Compound  Space group  Case  Theory  Remark  Result  expt.
Cu1 Ti3  Pm-3m, #221  +1% equibiaxial strain in (110)  DFT-PBEsol  doubtful  average in-plane normal stress (+ tensile, − compressive) 0.851 GPa  -
As3 In5 P1 Sb1  Imm2, #44  -  r2SCAN+rVV10  -  formation energy from the elements -0.30 eV/atom  -
C4 Nb1 Ta3  Fmm2, #42  -  PET-OMat-S (machine-learned potential)  -  formation energy from the elements -0.21 eV/atom  -
Pd3CuSn2Sb6  R-3  -  MACE-MPA-0 (machine-learned potential)  -  formation energy from the elements -0.23 eV/atom  -
Ba2 I6 Sr1  P-62m, #189  -  DFT-PBEsol  -  mean atomic volume 38.5 A^3/atom  -
wadsleyite (Mg2SiO4)  Imma  -  M06-2X  -  calculated minimum direct band gap 9.940 eV  Mg2SiO4 (forsterite, Pnma): band gap = 8.7 eV (300 K, normal-incidence specular reflectance)
Cu1 Mn1 Si2  P2$_1$, #4  -  DFT-r2SCAN  -  theoretical density 6.286 g/cm3; ⟨d$_{NN}$⟩ 2.300 Å; lattice parameter a 4.485 Å; unit-cell edge length b 4.566 Å; lattice parameter c 4.506 Å; conventional-cell β 90.11 °  -
La2Zr2O7  Fd-3m  +2% biaxial strain in the (001) plane, other dimensions held  SCAN  -  directional harmonic mean hole mass ⟨1/m$_h$*⟩⁻¹ 0.832 m_e  -
Hf1 Se6 Sn1 Ta1  Cm, #8  pressure: 1.5 GPa  rev-vdW-DF2  -  mean atomic volume 23.6 A^3/atom  -
Au2 Co1 Pd1 Sn4  C2/m, #12  -1.6% equibiaxial strain in (100)  DFT-PBEsol  -  N(E) within ~0.2 eV of E$_F$ 0.530 states/eV per atom; strain-induced change in total energy 5.915 meV/atom; average in-plane normal stress (+ tensile, − compressive) -2.846 GPa  -
Ir3 Mn4 Pt1 Sn4  P-43m, #215  up-up-down-down spin configuration  DFT-HSE06  -  magnetic moment 0.00 μB/atom  -
Ga2 In2 N5 Sc1  Immm, #71  -  DFT-PBEsol  -  directional harmonic mean hole mass ⟨1/m$_h$*⟩⁻¹ 0.507 m_e; polycrystalline shear modulus in the Voigt-Reuss-Hill approximation 94.36 GPa; modulus of elasticity (Hill average) 244.7 GPa; Poisson's ratio (Voigt–Reuss–Hill average) 0.297; longitudinal sound speed in the polycrystalline material 6.714 km/s  -
C3 Ge4 Si6 Ta1  R3m, #160  -  DFT-r2SCAN  -  N(E) within ~0.4 eV of E$_F$ 0.192 states/eV per atom  -
La2 Ni17  R-3m, #166  -  DFT (LDA)  -  N(E) within ~0.4 eV of E$_F$ 1.554 states/eV per atom; near-E$_F$ spin polarization -34.25 %; maximum spin magnetic moment on a single atom 0.436 μB  -
MnGeN2  R-3m  -  vdW-DF-C09  not the ground state  N(E) within ~0.4 eV of E$_F$ 0.462 states/eV per atom; maximum spin magnetic moment on a single atom 2.471 μB  MnGeN2 (Pna21): ordered moment = 3.5 μB (for Mn, 298 K)
P1 Pb1 Pt5  P4/mmm, #123  -1.2% equibiaxial strain in (110)  DFT-r2SCAN  -  mean atomic volume 16.2 A^3/atom  -
NaBaHgBi  F-43m  +0.5% biaxial strain in the (111) plane  DFT-PBEsol  -  mean atomic volume 32.5 A^3/atom  -
Ge1 O8 Sn3  Pmmm, #47  ε$_{biax}$ = +1% in the (010) plane, all other strains zero  mBJ  -  electron effective mass m* 0.25 m_e  -
Hf1 P4 Zr3  P-3m1, #164  +1.12% [11-20]/[1-100] shear strain  DFT-r2SCAN  -  N(E) within ~0.4 eV of E$_F$ 0.296 states/eV per atom; strain-induced change in total energy 0.477 meV/atom; stress in shear 0.738 GPa  -
Au4 Cr3 Pt1  P2/m, #10  uniaxially strained by +2.4% along [100]  PET-OMat-S (machine-learned potential)  doubtful: it relaxed to a cell whose proportions differ from the given one's by over 8%  mean atomic volume 16.9 A^3/atom  -
F6 In1 Sb1  C2/m, #12  uniaxially strained by +1.5% along [100]  PET-MAD-S 1.6 (machine-learned potential)  -  strain-induced change in total energy 0.233 meV/atom; uniaxial stress (+ tensile, − compressive) 0.288 GPa  -
Hf1 N1 Ti1  P4/nmm, #129  -  DFT (LDA)  -  mean atomic volume 13.1 A^3/atom  -
Mg2 Ni1 Pt9  P4/mmm, #123  -  DFT-HSE06  -  C33 306.0 GPa; C44 103.2 GPa; Poisson's ratio (Voigt–Reuss–Hill average) 0.335; longitudinal sound speed in the polycrystalline material 4.364 km/s; transverse acoustic velocity v$_T$ in polycrystalline form 2.172 km/s; Debye temperature Θ$_D$ from the average sound velocity 296.2 K  -
Ba2Si3O8  P21  -  DFT-PBEsol  -  calculated minimum direct band gap 4.602 eV  -